Calculated properties

tetragonal ordered W0.5Mo0.5O3 in P4cc ((110) plane strained biaxially by +2%) was studied in HSE06@PBE, where its calculated min. direct gap equals 1.589 eV.

Within HSEsol, rhombohedral Sn2WSiO8 in R3m (under 0.5 GPa) is found to have a calculated min. direct gap of 3.417 eV.

rhombohedral ordered LiTa0.5Nb0.5O3 in R-3 ((0001) plane strained biaxially by -3%) was studied in HSE06@PBE, where its calculated min. direct gap equals 5.014 eV.

Hf2ZrTiO8 in R3m (at 6 GPa) was studied in r²SCAN, where its calculated min. direct gap equals 2.467 eV.